Computed values

## YGa6 (P4/nbm), (201) surface
r²SCAN results
work function: 4.22 eV

## gallium(III) antimonide (001) (I4/mmm, #139)
r²SCAN results
work function: 4.36 eV
observed: GaSb (cubic, F-43m): work function = 4.76 eV (300 K)

## Zr10In3Bi3 (10-10) (P-62m, #189)
r²SCAN results
work function: 4.13 eV

## Mg2ZrIn3 (Cmmm), (110) surface
r²SCAN results
work function: 3.99 eV

## TlHfTe2 (10-13) (P-3m1, #164)
r2SCAN+rVV10 results
work function: 3.70 eV

## B2 ScAl (Pm-3m), (110) surface
r²SCAN results
work function: 3.74 eV

## LaMg4Ag2 (P42/mnm), (211) surface
r²SCAN results
work function: 3.67 eV

## Au2ZnAl2 (102) (Pmmn, #59)
r²SCAN results
work function: 4.32 eV

## Ta2Ni3Ga (10-10) (P63/mmc, #194)
r²SCAN results
work function: 4.74 eV

## Sc3Se2S2 (101) (C2/m, #12)
r²SCAN results
work function: 3.73 eV

## Co2FeGa (110) (Fm-3m, #225)
r²SCAN results
work function: 4.69 eV

## In5Bi3 (100) (I4/mcm, #140)
r2SCAN+rVV10 results
work function: 4.15 eV

## TiV2Cr (114) (Immm, #71)
r²SCAN results
work function: 4.01 eV

## Nb5GaSb2 (001) (I4/mcm, #140)
r²SCAN results
work function: 3.84 eV

## TlBi2O6 (P42/mnm), (110) surface
r²SCAN results
work function: 6.50 eV

## Au3In (Pmmn), (001) surface
GGA-PBEsol results
work function: 4.93 eV